r2SCAN+rVV10 gives tetragonal In$_{15}$IrSb$_{16}$ in #119 a formation energy of -0.14 eV per atom.

DFT-HSE06 gives tetragonal Sn$_{2}$HfGeO$_{8}$ in #121 a calculated band gap of 3.93 eV.

RPBE gives hexagonal Pt$_{2}$Ni$_{2}$As$_{5}$(0001) surface in #187 an E$_{ad}$ of H using RPBE of 0.02 eV.

r2SCAN+U gives orthorhombic W$_{8}$PdCu$_{8}$Ba$_{15}$O$_{48}$ in #25 a B$_{0}$ of 118 GPa.

DFT-r2SCAN gives hexagonal Y$_{6}$Ge$_{17}$ in #193 a ρ of 5.77 g/cm^3, an energy relative to competing phases of 123 meV per atom, a cohesive energy (E$_{coh}$) of 4.36 eV per atom and an electronic DOS g(E$_{F}$) of 0.20 per eV per atom.

r2SCAN+rVV10 predicts that corundum-type In2O3 in R-3c has an average surface energy of the equilibrium crystal shape of 1.63 J m⁻², a percentage area of the main crystallographic form in the equilibrium habit of 40 %, a flatness of the Wulff construction of 1.06, an elongation ratio of the Wulff shape of 1, a particle sphericity from the Wulff construction of 0.96 and a formation energy of a 5-nanometer particle of -1.731 eV per atom.

DFT-r2SCAN predicts that tetragonal Th$_{2}$SrON$_{2}$ in #139 has a ρ of 9.60 g/cm^3, an energy relative to competing phases of 81 meV per atom, a cohesive energy (E$_{coh}$) of 6.41 eV per atom and an electronic DOS g(E$_{F}$) of 0.25 per eV per atom.

DFT-r2SCAN predicts that tetragonal LaOBr(001) surface in #129 has a surface energy σ of 0.09 J m⁻².